Within DFT-r2SCAN, orthorhombic Li2MnN2 (Ibam, no. 72) is found to have an enthalpy of formation of -0.64 eV atom⁻¹.

Experiment gives Sn3N4 (Fd-3m) a density of 7.42 g/cm³ (γ, spinel). Within DFT-r2SCAN, gamma-tin(IV) nitride is found to have a calculated density of 7.42 g/cm^3, an energy above the lowest-energy combination of other phases of 89 meV/atom and a cohesive energy of 4.05 eV atom⁻¹.

rhombohedral BiFe2CrO6 (R3, no. 146) was studied in r²SCAN+U, where its net magnetization equals 0.30 μ_B/atom.

orthorhombic scandium oxide bromide (ScOBr) (Pmmn, no. 59) was studied in r²SCAN+D4, where its net magnetization equals 0.00 μ_B/atom.

Within DFT-r2SCAN, orthorhombic CsSnBr3 (Pnma) is found to have a volume per atom of 39.1 A^3/atom.

monoclinic Y2TiVO6 (P2_1/c, no. 14) was studied in r²SCAN+U, where its volume per atom equals 11.5 A^3/atom.

Within DFT-PBEsol, hexagonal Ta5SiC4 (P6_3/mmc, no. 194) is found to have a bulk modulus B0 of 291 GPa.

Within r²SCANh, BaCrRuH6 (Cc) is found to have a calculated Eg (direct) of 1.86 eV, a calculated density of 4.79 g/cm^3 and an energy above the lowest-energy combination of other phases of -5 meV/atom.

monoclinic InCr2BS6 (C2/m, no. 12) was studied in r²SCAN+rVV10, where its maximum on-site magnetic moment equals 2.67 μB, its saturation magnetisation μ_0M_s equals 0.00 T and its E(lowest non-FM order) − E(FM) equals -16 meV per magnetic atom.

Within r²SCAN+U, tetragonal Ti6VTc3O20 (I4_1md, no. 109) is found to have a calculated E_gap of 0.79 eV.

Within DFT-r2SCAN, the (110) surface of Tl2BaGeTe4 (I-42m) is found to have a surface energy γ of 0.15 J/m2.

The (211) surface of cubic Rb3AgO (Pm-3m, no. 221) was studied in DFT-r2SCAN (remark: may be polar), where its surface energy γ equals 0.23 J/m2.